First-principles data

subsurface interstitial N under the Mo(111) surface, the most weakly bound atom of an adsorbed layer of 5.8 N atoms/nm² (3 per cell), with the others left on the surface, most stable site up to 2.15 Å deep by r2SCAN+rVV10 on rescaled rev-vdW-DF2 geometries (remark: the same calculation in rev-vdW-DF2 missed its lab check on pure metals) => energy relative to N on the surface 1.26 eV
Cu (Fm-3m), Rh migration by the vacancy mechanism, on Cu's site, paired with a vacancy of Cu by r2SCAN meta-GGA (remark: this method missed its lab check on differences between solutes) => activation energy of diffusion with equilibrium vacancies 2.41 eV, activation energy of diffusion at a fixed vacancy concentration 1.25 eV
vacancy-compensated Sc-doped HfO2 in the antipolar Pbca structure, 12.5% Sc on cation sites, 3.12% V_O on O sites, in-plane lattice fixed to the polar phase's (001) plane at +2% biaxial strain, most stable orientation of this phase, one Hf28Sc4O62 special quasirandom structure by r2SCAN meta-GGA (remark: not checked against measurements) => calculated band gap (counting any defect levels) 4.23 eV
a-In-Ga-O (cation ratio In:Ga = 2:1), O atom (bonded to 4 In; 2.78 Å from the defect) at interstitial H (charge -1; as H on metal; nearest metals Ga at 1.7 Å, In at 1.9 Å, In at 2.9 Å, In at 3.2 Å and Ga at 3.6 Å) by r2SCAN meta-GGA (remark: not checked against measurements; a learned potential made the glass; usually not the lowest form at this charge; without the cell's charged background, about 0.2 eV higher per unit of positive charge; with the core hole its sign may differ) => initial-state O 1s binding-energy shift (relative to its element's mean in the defect-free film) 0.46 eV, initial-state O 1s binding-energy shift (relative to the same atom without the defect) 0.06 eV
AlN (P63mc), Cr on Al's site at the threading mixed (a+c) dislocation, Burgers vector 1/3⟨11-23⟩, line along [0001], glide plane (1-100), lowest core structure found, one defect per 10.0 Å of line by HSE06 on r2SCAN geometries (remark: the same calculation in r2SCAN missed its lab check in Si; may not be converged with the cell's size) => binding energy to the dislocation (positive if they attract, Fermi level 1.35 eV above the valence band) 0.97 eV, binding energy to the dislocation (positive if they attract, Fermi level 4.15 eV above the valence band) 1.99 eV
tetragonal GeO2, N_O–N_O complex, ground-state configuration in each charge state by HSE06 hybrid DFT (remark: the supercell may bias an open shell's anisotropy; not checked against measurements) => change in formation energy at a hydrostatic volume change of -1.5% (charge 0) 100 meV, change in formation energy at a hydrostatic volume change of +1.5% (charge 0) -95 meV, change in formation energy at -2% biaxial strain in the (001) plane (charge 0) 168 meV, change in formation energy at +2% biaxial strain in the (001) plane (charge 0) -110 meV, change in formation energy at -1% strain under uniaxial stress along [100] in the most favourable orientation (charge 0) 15 meV, change in formation energy at +1% strain under uniaxial stress along [100] in the most favourable orientation (charge 0) -22 meV
a-Ga-Zn-O (cation ratio Ga:Zn = 5:1), O atom (bonded to 3 Ga; 2.52 Å from the defect) at interstitial H (charge -1; as H on metal; nearest metals Ga at 1.7 Å, Ga at 1.8 Å, Ga at 2.8 Å, Ga at 3.0 Å and Ga at 3.6 Å) by LAK on r2SCAN geometries (remark: such values missed their lab check; a learned potential made the glass; usually not the lowest form at this charge; includes a lasting rearrangement of the glass) => quadrupole coupling C_Q of ¹⁷O 4.92 MHz
gas-phase protolysis NiCp2 + PH3 → Ni(PH2)Cp + CpH by ωB97X-D3(BJ) => Ni-C distance (reacting bond in the first reactant) 2.19 Å, Ni-C Mayer bond order (reacting bond in the first reactant) 1.87, Hirshfeld charge on the Ni in the first reactant 0.23 e, H-P distance (reacting bond in the second reactant) 1.42 Å, H-P Mayer bond order (reacting bond in the second reactant) 0.98
free-standing (001) slab of monoclinic (P21/c) Hf0.5Zr0.5O2 with 6 cation layers, Hf and Zr in alternate planes, 2×1 cell, bare, doped with 2 N for O and 1 O vacancy per 53 Å² cell, dopants in the outermost cation layer at the face with the lower vacuum level before doping by r2SCAN on r2SCAN+rVV10 geometries (remark: not checked against measurements) => solution energy (taking up NH3 and giving off H2O) 2.590 eV per N, change on doping in the vacuum-level step (face with the higher vacuum level before doping minus face with the lower vacuum level before doping) 0.59 eV
free-standing (001) slab of polar orthorhombic (Pca21) ZrO2 with 6 cation layers, polar axis c, with 1 × (O added as a peroxide) on each face per 27 Å² cell, faces named by its polarization as cut by LDA on r2SCAN+rVV10 geometries (remark: not checked against measurements; the film left that phase as it relaxed, and what it became depends on the search; rough, as the bare film leaves this phase) => energy change from the bare film (per O added as a peroxide, taking up O2, negative if favorable) -0.340 eV
RuTi (Pm-3m), interstitial O, most stable site, O next to 2 Ru and 4 Ti, O taken from O2 gas by r2SCAN meta-GGA (remark: not checked against measurements) => solution energy (without zero-point energy) -1.57 eV, solution energy (with zero-point energy) -1.53 eV
MgAl2O4 spinel (Fd-3m), Sb on Al's site, with the pure elements as reservoirs by HSE06 hybrid DFT (remark: not checked against measurements) => formation energy with Fermi level in mid gap 7.14 eV, most stable charge with Fermi level in mid gap 2 e, formation energy with Fermi level at valence band top (charge +2) -0.04 eV, formation energy with Fermi level at valence band top (charge 0) 8.18 eV, formation energy with Fermi level at valence band top (charge -2) 20.39 eV, formation energy with Fermi level at valence band top (charge -3) 27.15 eV
heavily Cl-doped γ-InSe (R3m), [Cl] = 3.4×10²⁰ cm⁻³ (2% of Se sites), bulk layered crystal, ordered array of neutral dopants, site bonded to 3 In in the upper half of its layer (along z), undoped r2SCAN+rVV10 lattice, no SOC by LAK on r2SCAN+rVV10 geometries (remark: the same calculation in HSE06 missed its lab check) => calculated change in the band gap (undoped host with as many electrons in jellium) 0.000 eV
zircon-type HfSiO4, vanadium on the hafnium site, total magnetic moment 1 μB for q = 0 and 2 μB for q = -1 by HSE06 hybrid DFT (remark: such values missed their lab check) => emission width at 0 K (hole capture at charge -1) 0.52 eV
alpha-quartz SiO2 (P3221), vacancy of Si next to interstitial H, net spin 2 μB at charge +1 and 1 μB at charge 0 by HSE06 hybrid DFT => mass-weighted displacement ΔQ between the charge states (+1/0) 8.15 amu^½ Å, largest displacement of an atom between the charge states (+1/0) 1.16 Å
bixbyite In2O3 (Ia-3), B_In, 1×10²⁰ cm⁻³ of B_In defects with charge +2, C2 host site, relaxed off-site configuration, phonon scattering by free carriers ignored by r2SCAN + T-matrix and Boltzmann transport (remark: this method missed its lab check on dopants that give free carriers; the defect's scattering is probably a little low) => mean phonon-defect scattering rate (0.5 THz) 0.14 ns⁻¹, mean phonon-defect scattering rate (1 THz) 2.5 ns⁻¹, mean phonon-defect scattering rate (1.5 THz) 16 ns⁻¹, mean phonon-defect scattering rate (2 THz) 59 ns⁻¹, mean phonon-defect scattering rate (3 THz) 130 ns⁻¹, mean phonon-defect scattering rate (4 THz) 120 ns⁻¹
zinc-blende InP (F-43m), Si_In–V_In complex, charge -1, spin 1/2, about C1 symmetry, nucleus: In with 4 P at 2.54 to 2.57 Å, 2.55 Å from the atom with the most spin by r2SCAN on HSE06 geometries (remark: the isotropic part lacks core polarization; in a test radical the isotropic part was over 25% off the all-electron value) => isotropic ¹¹⁵In hyperfine coupling a -84.3 MHz, axial ¹¹⁵In hyperfine coupling b (A∥ = a + 2b) 1.69 MHz
monoclinic HfO2(001) surface after amination, with 3.8 bridging NH2 per nm² and 3.8 bridging OH per nm², band of the O-H stretch of hydrogen-bonded OH bonded to two Hf (one mode per cell) at the reacting site before the step N-H* + SiMe3(NMe2) → N-SiMe3* + HNMe2, 1.1 nm² per periodic cell by GGA-PBEsol (remark: such values missed their lab check in r2SCAN+rVV10) => harmonic wavenumber 2805 cm-1
ZnO (P63mc) with Cd on 1.39% of the Zn sites (5.9×10²⁰ cm⁻³), periodic array of neutral dopants, at the undoped r2SCAN lattice, no spin-orbit coupling by r2SCAN meta-GGA (remark: not checked against measurements) => shift of the valence band edge on doping (aligned at the host's cores) 0.008 eV, spectral weight kept by the valence band edge 99 %, share of the valence band edge on Cd 0.4 %, shift of the conduction band edge on doping (aligned at the host's cores) -0.015 eV, spectral weight kept by the conduction band edge 100 %, share of the conduction band edge on Cd 1.7 %
Ia-3 In2O3 with 4.8×10²⁰ Sc atoms/cm³ occupying 1.56% of the In positions, uncharged dopants in a regular array, each next to 6 oxygen atoms, r2SCAN lattice as before doping, point symmetry 2 at the dopant, SOC ignored by LAK on r2SCAN geometries (remark: not checked against measurements; another form is close in energy, and other methods may prefer it) => band velocity relative to the undoped band's (corrected for the array's band folding, conduction band, at the level that one electron per dopant would reach) 0.99, spectral weight kept by the unfolded band (conduction band, at the level that one electron per dopant would reach) 99 %, share of the band on Sc (conduction band, at the level that one electron per dopant would reach) 0.2 %, share of the band on the replaced atom before doping (conduction band, at the level that one electron per dopant would reach) 0.9 %
the reaction iPr-amd* → CH3CH(CH3)NC(CH3)N* + CH3CHCH3* on Al/Cu-terminated θ-CuAl2(101), iPr-amd: N,N'-diisopropylacetamidinate by RPBE//rev-vdW-DF2 => activation barrier from the adsorbed reactant 1.50 eV
amorphous Ga-Zn oxide (Ga:Zn = 1:2), Zn atom (bonded to 3 O; to 4 O without the defect; 2.38 Å from the defect) at an O vacancy holding one H (charge +1; as H on metal; the missing O was bonded to 4 Zn; nearest metals Zn at 1.7 Å, Zn at 1.9 Å, Zn at 2.1 Å, Zn at 2.4 Å and Zn at 3.4 Å) by LAK on r2SCAN geometries (remark: such values missed their lab check; a learned potential made the glass) => quadrupole coupling C_Q of ⁶⁷Zn 47.4 MHz
the aqueous equilibrium [Ca(C6H5O2)(H2O)5]⁺ + H2O ⇌ [Ca(C6H4O2)(H2O)6] + H⁺, ligand, in any protonation state: catecholate by LC-ωPBE-D3(BJ)/SMD//B3LYP-D4 with no outer waters and a literature proton hydration energy (remark: the same calculation in ωB97M-V/SMD missed its lab check; the method's mean absolute error on like measurements is 4.1 log units) => pKa at 25 °C 16.0
a-HfF4, reaction Hf* + 4 F* + 4 CH3OH(g) → Hf vacancy + Hf(OCH3)4(g) + 4 HF(g) at a top Hf atom (originally bonded to 6 F), 1.39 nm² slab cell by RPBE//r2SCAN+rVV10 (remark: r2SCAN+rVV10 missed its lab check on which materials etch; one site of one small amorphous model) => overall reaction energy per atom removed 2.81 eV